Computed values

With rev-vdW-DF2, we obtain for NiCp(NO) adsorbed on Ni-terminated δ-Ni2Si(100) (axes b < a < c) precovered with 4.8 I per nm² (supercell area of 1.05 nm²) a shortest Ni-Ni bond length at the adsorbate/surface interface of 2.36 angstrom, a closest Ni(ads)–Si(surf) contact of 2.46 angstrom, a closest C(ads)–Ni(surf) contact of 2.10 angstrom, a closest N(ads)–Ni(surf) contact of 1.78 angstrom, a d_max(Ni-C) within the adsorbate of 2.23 angstrom and a longest C-C bond length in the adsorbate of 1.45 angstrom.